First-principles data

1. 180° (010) wall between ferroelectric domains of Pca21 orthorhombic Zr0.821Ti0.179O2, opposite tetragonal pattern on the two sides, polar layers in registry, local Pbca structure, one random alloy configuration, 168-site supercell: HSE06 on r2SCAN+rVV10 geometries (remark: not checked against measurements) wall energy 40 mJ/m²
2. 180° (010) wall between ferroelectric domains of Pca21 orthorhombic Hf0.806Ti0.194O2, tetragonal distortion pattern preserved across the wall, polar layers aligned, single random configuration of 216 sites: PBEsol on r2SCAN+rVV10 geometries (remark: not checked against measurements) wall energy 230 mJ/m², mean energy barrier for flat domain-wall motion by one step, with O remaining inside its cation tetrahedron 56 mJ/m²
3. 180° (010) wall between ferroelectric domains of Pca21 orthorhombic Hf0.857Y0.071Nb0.071O2, opposite tetragonal pattern on the two sides, polar layers in registry, local Pbca structure, one random alloy configuration, 168-site supercell: r2SCAN+rVV10 (remark: not checked against measurements) wall energy -44 mJ/m², average one-step migration barrier of a flat domain wall, O moving across the cation plane 270 mJ/m²
4. the 180° domain wall on (11-20) in wurtzite Al0.667Lu0.333N, the armchair inversion boundary, one random arrangement of 240 sites: r2SCAN+rVV10 (remark: not checked against measurements) wall energy 235 mJ/m², average domain wall migration barrier per unit area for a one-step advance of a flat wall 168 mJ/m²
5. 180° domain boundary on (10-10) in wurtzite AgI, IDB*, zigzag orientation, biaxial strain ε = +3% in the plane normal to [0001]: HSE06 on r2SCAN+rVV10 geometries (remark: not checked against measurements; the functionals may have ended in unlike forms of the wall) wall energy 86.5 mJ/m²
6. 180° (110) wall between ferroelectric domains of Pca21 orthorhombic Hf0.75Zr0.25O2, a twin that exchanges a and b, by the operation (b,-a,-c), cations ordered with one Zr in each 12-atom cell: r2SCAN (remark: not checked against measurements; the cell's two walls differ) wall energy 528.2 mJ/m², barrier for the whole wall to move one step, with oxygen staying in its cation tetrahedron 100.3 mJ/m²
7. the 180° domain wall on (11-20) in wurtzite Al0.083In0.917N, the armchair inversion boundary, one random arrangement of 240 sites: HSE06 on r2SCAN+rVV10 geometries (remark: not checked against measurements) wall energy 242 mJ/m², average domain wall migration barrier per unit area for a one-step advance of a flat wall 229 mJ/m²